DFT results

Formula	Case	Functional	Remark	Result
a-In-Zn-O (cation ratio In:Zn = 2:1)	In atom (with a share of the trapped electrons; neighbours O at 2.20, 2.20, 2.25 and 2.30 Å; nearest metal Zn at 2.60 Å; 1.84 Å from the defect) at an O vacancy (charge 0; the missing O was bonded to 1 In and 2 Zn; nearest metals Zn at 1.7 Å, In at 1.8 Å, Zn at 2.4 Å, In at 3.5 Å and In at 3.5 Å)	HSE06 ΔSCF on r2SCAN geometries	not checked against measurements; a learned potential made the glass; includes a lasting rearrangement of the glass	XPS chemical shift ΔE_b of the In 3d level relative to its mean in the defect-free film -0.26 eV
a-In-Ga-O (cation ratio In:Ga = 1:2)	metal with a share of the trapped electrons at an O vacancy (charge 0)	r2SCAN ΔSCF	not checked against measurements; a learned potential made the glass; some sites may ionize in a larger cell; some sites include a lasting rearrangement of the glass	In 3d binding energy minus its mean value in the defect-free film (averaged over 25 In sites) -0.32 eV; minimum In 3d core-level shift (CLS) across 25 In sites, referenced to the mean In binding energy in the defect-free film -1.12 eV; In 3d chemical shift with respect to the average In 3d binding energy in the defect-free film, highest of 25 sites where that atom is indium 0.03 eV; 1σ of the In 3d CLS (N = 25 sites with In as that atom) 0.31 eV; avg. ΔBE(In 3d) (5 sites bonded to 3 O, vs. mean In BE of the defect-free film) -0.10 eV; avg. ΔBE(In 3d) (14 sites bonded to 4 O, vs. mean In BE of the defect-free film) -0.39 eV
Ge	(In_Ge + As_Ge) complex, at the measured lattice, charge 0, atom: In with 3 Ge at 2.55 to 2.56 Å and 1 As at 2.62 Å, part of the defect	r2SCAN ΔSCF	such values missed their lab check, which had only other elements; one k-point can split like atoms by about 0.3 eV	In 3d core-level binding energy shift relative to substitutional In on the Ge site in charge state -1 0.50 eV; initial-state term of ΔE_B(In 3d) (reference: In on the Ge site, defect charge -1) 0.45 eV; final-state relaxation contribution to the In 3d BE shift (reference: In on the Ge sublattice at charge -1) 0.05 eV
amorphous InGaZnO4 of low density (4.75 g/cm³)	In atom (with a share of the trapped electrons; neighbours O at 2.14, 2.16 and 2.18 Å; nearest metal In at 2.96 Å; 3.56 Å from the defect) at interstitial H (charge -1; as a hydroxyl; nearest metals In at 2.5 Å, Zn at 2.7 Å, Zn at 2.7 Å, In at 3.6 Å and Ga at 3.6 Å)	r2SCAN ΔSCF	not checked against measurements; a learned potential made the glass; metals trap two of the electrons, and in HSE06 such forms are almost never as stable as charge +1; without the cell's charged background, about 0.2 eV higher per unit of positive charge	XPS chemical shift ΔE_b of the In 3d level relative to its mean in the defect-free film -0.38 eV
a-In-Ga-O (cation ratio In:Ga = 2:1)	In atom (neighbours O at 2.11, 2.16, 2.32, 2.33 and 2.38 Å; H at 1.85 Å; nearest metal In at 3.28 Å; 1.85 Å from the defect) at interstitial H (charge -1; as H on metal; nearest metals In at 1.8 Å, In at 2.0 Å, In at 2.1 Å, Ga at 3.2 Å and In at 3.5 Å)	LAK ΔSCF on r2SCAN geometries	not checked against measurements; a learned potential made the glass; usually not the lowest form at this charge; without the cell's charged background, about 0.2 eV higher per unit of positive charge	XPS chemical shift ΔE_b of the In 3d level relative to its mean in the defect-free film 0.13 eV
amorphous In3GaZn2O8 with an amorphous Al2O3 overlayer	In atom (bonded to 4 O at 1.98 to 2.20 Å; 3.3 Å from the defect's centre; 6.7 Å into the amorphous In3GaZn2O8 from the other interface) at an O vacancy (charge 0; 6.8 Å into the amorphous In3GaZn2O8 from the interface) in a stack	HSE06 ΔSCF	atoms' shifts narrowly missed their lab check; one small model of the interface; includes a wider rearrangement of the stack; atoms move off their sites	In 3d chemical shift relative to the same atom in the absence of the defect 0.00 eV
amorphous In-Ga-Zn oxide (In:Ga:Zn = 3:2:1)	In atom (with a share of the trapped electrons; neighbours O at 2.22, 2.23, 2.27, 2.43 and 2.58 Å; nearest metal Ga at 2.88 Å; 1.66 Å from the defect) at an O vacancy (charge 0; the missing O was bonded to 1 In and 2 Ga; nearest metals In at 1.7 Å, Ga at 1.8 Å, Ga at 2.6 Å, Ga at 3.1 Å and In at 3.8 Å)	LAK ΔSCF on r2SCAN geometries	not checked against measurements; a learned potential made the glass	XPS chemical shift ΔE_b of the In 3d level relative to its mean in the defect-free film 0.26 eV
a-In-Ga-O (cation ratio In:Ga = 3:1)	In atom (with a share of the trapped electrons; neighbours O at 2.12, 2.18, 2.19, 2.22 and 2.29 Å; nearest metal In at 3.07 Å; 2.4 Å from the defect) at an O vacancy (charge 0; the missing O was bonded to 4 In; nearest metals In at 1.7 Å, In at 2.2 Å, In at 2.4 Å, In at 2.8 Å and In at 3.3 Å)	HSE06 ΔSCF on r2SCAN geometries	not checked against measurements; a learned potential made the glass; it may ionize in a larger cell	XPS chemical shift ΔE_b of the In 3d level relative to its mean in the defect-free film -0.39 eV
amorphous 2:1:3 indium-gallium-zinc oxide	In atom (with a share of the trapped electrons; neighbours O at 2.07, 2.21, 2.34 and 2.47 Å; nearest metal In at 2.72 Å; 2.84 Å from the defect) at interstitial H (charge -1; as a hydroxyl; nearest metals Ga at 2.3 Å, Zn at 2.6 Å, Ga at 2.6 Å, In at 2.8 Å and In at 2.8 Å)	LAK ΔSCF on r2SCAN geometries	not checked against measurements; a learned potential made the glass; metals trap two of the electrons, and in HSE06 such forms are almost never as stable as charge +1; includes a lasting rearrangement of the glass; without the cell's charged background, about 0.2 eV higher per unit of positive charge	XPS chemical shift ΔE_b of the In 3d level relative to its mean in the defect-free film -0.18 eV
amorphous In-Zn oxide (In:Zn = 5:1)	In atom (neighbours O at 2.08, 2.13, 2.15, 2.18 and 2.21 Å; H at 1.89 Å; nearest metal Zn at 3.13 Å; 1.89 Å from the defect) at an O vacancy with one H 4.1 Å away (charge +1; as H on metal; the missing O was bonded to 4 In; the metals nearest to the vacant site are In at 2.2 Å, In at 2.3 Å, In at 2.5 Å, In at 2.7 Å and Zn at 2.9 Å)	LAK ΔSCF on r2SCAN geometries	not checked against measurements; a learned potential made the glass; without the cell's charged background, about 0.2 eV higher per unit of positive charge	XPS chemical shift ΔE_b of the In 3d level relative to its mean in the defect-free film -0.28 eV
amorphous 3:1:2 indium-gallium-zinc oxide	In atom (neighbours O at 2.06, 2.11, 2.17 and 2.19 Å; H at 1.81 Å; nearest metal Zn at 3.01 Å; 1.81 Å from the defect) at an O vacancy holding one H (charge -1; as H on metal; the missing O was bonded to 3 In; nearest metals In at 1.9 Å, In at 2.2 Å, In at 2.2 Å, Zn at 3.5 Å and Zn at 3.5 Å)	r2SCAN ΔSCF	not checked against measurements; a learned potential made the glass; it may ionize in a larger cell; metals trap two of the electrons, and in HSE06 such forms are almost never as stable as charge +1; includes a lasting rearrangement of the glass; without the cell's charged background, about 0.2 eV higher per unit of positive charge	XPS chemical shift ΔE_b of the In 3d level relative to its mean in the defect-free film -0.20 eV
a-In-Ga-O (cation ratio In:Ga = 1:1)	In atom (neighbours O at 2.13, 2.15, 2.18 and 2.31 Å; H at 1.78 Å; nearest metal Ga at 3.18 Å; 1.78 Å from the defect) at an O vacancy holding one H (charge -1; as H on metal; the missing O was bonded to 2 In and 2 Ga; nearest metals Ga at 2.3 Å, In at 2.3 Å, Ga at 2.5 Å, In at 2.7 Å and Ga at 2.8 Å)	r2SCAN ΔSCF	not checked against measurements; a learned potential made the glass; it may ionize in a larger cell; metals trap two of the electrons, and in HSE06 such forms are almost never as stable as charge +1; without the cell's charged background, about 0.2 eV higher per unit of positive charge	XPS chemical shift ΔE_b of the In 3d level relative to its mean in the defect-free film -0.09 eV
amorphous 10:1:1 indium-gallium-zinc oxide	In atom (neighbours O at 2.09, 2.09, 2.12, 2.18, 2.32 and 2.35 Å; nearest metal Ga at 3.03 Å; 2.92 Å from the defect) at interstitial H (charge +1; as a hydroxyl; nearest metals In at 2.8 Å, In at 2.9 Å, In at 2.9 Å, In at 3.0 Å and In at 3.0 Å)	LAK ΔSCF on r2SCAN geometries	not checked against measurements; a learned potential made the glass; includes a lasting rearrangement of the glass; without the cell's charged background, about 0.2 eV higher per unit of positive charge	XPS chemical shift ΔE_b of the In 3d level relative to its mean in the defect-free film -0.26 eV
ZnO	(Li_Zn + In_Zn) complex, charge 0, atom: In with 4 O at 2.02 to 2.10 Å, part of the defect	r2SCAN ΔSCF	such values missed their lab check, which had only other elements	In 3d core-level binding energy shift relative to substitutional In on the Zn site in charge state +1 -0.51 eV; initial-state term of ΔE_B(In 3d) (reference: In on the Zn site, defect charge +1) -0.53 eV; final-state relaxation contribution to the In 3d BE shift (reference: In on the Zn sublattice at charge +1) 0.02 eV
amorphous 4:1:1 indium-gallium-zinc oxide	In atom (with a share of the trapped electrons; neighbours O at 2.10, 2.12, 2.17 and 2.63 Å; nearest metal In at 2.95 Å; 3.96 Å from the defect) at interstitial H (charge -1; as a hydroxyl; nearest metals In at 2.5 Å, In at 2.7 Å, In at 2.8 Å, In at 3.2 Å and In at 3.3 Å)	r2SCAN ΔSCF	not checked against measurements; a learned potential made the glass; metals trap two of the electrons, and in HSE06 such forms are almost never as stable as charge +1; includes a lasting rearrangement of the glass; without the cell's charged background, about 0.2 eV higher per unit of positive charge	XPS chemical shift ΔE_b of the In 3d level relative to its mean in the defect-free film -0.35 eV